DFT results

A neutral ruthenium vacancy in Hf₃IrRu₂ (space group P4/mmm, #123) (24-atom cell) was studied in r2SCAN-L, where its D(E) averaged from about 0.4 eV below to about 0.4 eV above EF equals 0.456 states/eV per atom.
C₅HfNb₂Si₂ (space group Cm, #8) was studied in SCAN+rVV10, where its D(E) averaged from about 0.4 eV below to about 0.4 eV above EF equals 0.312 states/eV per atom.